First-principles data

zinc-blende GaAs (F-43m), Be on Ga's site next to Te on As's site, charge 0, atom: Te with 1 Be at 2.51 Å and 3 Ga at 2.67 Å, part of the defect / HSE06 ΔSCF on r²SCAN geometries (remark: such values missed their lab check, which had only other elements; one k-point can split like atoms by about 0.3 eV) / Te 3d core-level binding energy shift relative to substitutional Te on the As site in charge state +1: -0.35 eV
sphalerite-type CdTe, F incorporated on the Te sublattice complexed with a vacant Cd site (F(Te)–Va(Cd)), charge +1, atom: Te with 1 Te at 2.81 Å and 2 Cd at 2.87 to 2.91 Å, 2.2 Å from the defect / HSE06 ΔSCF on r²SCAN geometries (remark: such values missed their lab check, which had only other elements) / ΔBE(Te 3d) vs. defect-free bulk: 0.76 eV